## freestanding ($\bar{1}$11)-oriented monoclinic Hf$_{0.5}$Zr$_{0.5}$O$_{2}$ (P21/c) thin film with a thickness of 2 cation layers, alternating Hf and Zr planes, 4 O per surface per 44 Å² cell replaced by 2 F each
one-shot HSE06 on r2SCAN+rVV10 orbitals and geometries results
remark: not checked against measurements; it may have no barrier to the lower form; only metastable; the k-mesh can miss a band edge
ionisation energy on the higher-vacuum-level side: 10.93 eV
ionization energy of the surface with the lower vacuum level: 10.38 eV
electron affinity χ on the side with the higher vacuum level: 4.61 eV
electron affinity of the surface with the lower vacuum level: 4.06 eV
calculated energy band gap (counting any surface states): 6.32 eV

## freestanding ($\bar{1}$01)-oriented monoclinic ZrO$_{2}$ (P21/c) thin film with a thickness of 8 cation layers, surface peroxide formed by adding 1 O to each face of the 35 Å² cell
one-shot HSE06 on r2SCAN+rVV10 orbitals and geometries results
remark: not checked against measurements; the k-mesh can miss a band edge
ionisation energy on the higher-vacuum-level side: 8.06 eV
ionization energy of the surface with the lower vacuum level: 6.93 eV
electron affinity χ on the side with the higher vacuum level: 3.56 eV
electron affinity of the surface with the lower vacuum level: 2.43 eV
calculated energy band gap (counting any surface states): 4.50 eV

## Pca2_1 HfO$_{2}$ (010) slab in vacuum (6 cation layers), c as the polar axis, uptake of 2 H$_{2}$O per surface in a 26 Å² cell
one-shot HSE06 on r2SCAN+rVV10 orbitals and geometries results
remark: this method missed its lab check; sensitive to the arrangement of H; the k-mesh can miss a band edge
bulk-referenced ionization potential (average of the two surfaces): 8.02 eV